{"compound": "aqueous-phase oxidation of Si(OH)3-SiH3 (a model cluster for silicon) by HO2⁻ at the Si-Si bond", "system": "3 further explicit waters, etchant at 1 mol/L, multistep oxidation", "method": "LC-ωPBE-D3(BJ)/SMD//B3LYP-D4", "remark": "this method missed its lab check", "free energy of activation ΔG_act (25 °C, max. rise from reactants or any prior minimum) [kJ mol⁻¹]": 52.1, "log10 of the per-bond transition state theory rate in s⁻¹ at 25 °C in 1 M etchant": 3.7}
{"compound": "aqueous-phase oxidation of Si(SiH3)2(OH)-SiH3 (a model cluster for silicon) by ClO⁻ at the Si-Si bond", "system": "3 further explicit waters, etchant at 1 mol/L, multistep oxidation", "method": "ωB97M-V/C-PCM//B3LYP-D4", "remark": "this method missed its lab check", "free energy of activation ΔG_act (25 °C, max. rise from reactants or any prior minimum) [kJ mol⁻¹]": 39.4, "log10 of the per-bond transition state theory rate in s⁻¹ at 25 °C in 1 M etchant": 5.9}
{"compound": "Si–C bond scission in Si(OSiH3)3–CH3 (low-k SiCOH cluster model) by HF together with H3O⁺ in water", "system": "3 further explicit waters, etchant at 1 mol/L, its parts already together, associative path", "method": "ωB97M-V/SMD//B3LYP-D4", "remark": "this method missed its lab check", "free energy of activation ΔG_act (25 °C, max. rise from reactants or any prior minimum) [kJ mol⁻¹]": 174.1, "common logarithm of the transition-state theory (TST) rate per bond per second with 1 molar pre-associated etchant at 25 °C": -17.7}
{"compound": "the aqueous cleavage of the Si-O bond of SiF3-OSi(OH)F2 (a cluster model of SiO2) by water", "system": "3 further explicit waters, in pure water, associative path", "method": "PBE0-D3(BJ)/SMD//B3LYP-D4", "remark": "this method missed its lab check", "free energy of activation ΔG_act (25 °C, max. rise from reactants or any prior minimum) [kJ mol⁻¹]": 27.6, "per-bond log10 TST rate (rate in s⁻¹) in water alone at T = 25 °C": 8.0}